* MgAs₂O₆ (P-31m, trigonal), H at an interstitial site (Hᵢ): the study of a defect in DD-RSH-CAM (with r2SCAN+rVV10's lattice and size correction) DD-RSH-CAM donor ionization energy of interstitial hydrogen (level below E_C) 1.34 eV, defect acceptor level above the VBM (DD-RSH-CAM) 6.14 eV, DD-RSH-CAM energy separation between the deepest defect level and the nearer of the VBM and CBM 1.34 eV, DD-RSH-CAM formation energy of H_i⁺ at the VBM referenced to H₂ gas -3.93 eV
* Sn₃O₄F₄ (C2/c, monoclinic), H at an interstitial site (Hᵢ): the study of a defect in DD-RSH-CAM (with r2SCAN+rVV10's lattice and size correction) DD-RSH-CAM donor ionization energy of interstitial hydrogen (level below E_C) 0.19 eV, DD-RSH-CAM energy separation between the deepest defect level and the nearer of the VBM and CBM 0.19 eV, DD-RSH-CAM formation energy of H_i⁺ at the VBM referenced to H₂ gas -5.00 eV
* ordered K₃TlTa₀.₅Nb₀.₅O₃F₃ (Amm2, orthorhombic), H at an interstitial site (Hᵢ): the study of a defect in DD-RSH-CAM (on r2SCAN+rVV10's structures) DD-RSH-CAM donor ionization energy of interstitial hydrogen (level below E_C) 0.51 eV, defect acceptor level above the VBM (DD-RSH-CAM) 4.25 eV, DD-RSH-CAM energy separation between the deepest defect level and the nearer of the VBM and CBM 0.51 eV
* CdKCl₃ (Pnma, orthorhombic), H at an interstitial site (Hᵢ): the study of a defect in DD-RSH-CAM (on r2SCAN+rVV10's structures) DD-RSH-CAM donor ionization energy of interstitial hydrogen (level below E_C) 2.19 eV, defect acceptor level above the VBM (DD-RSH-CAM) 4.78 eV, DD-RSH-CAM energy separation between the deepest defect level and the nearer of the VBM and CBM 2.19 eV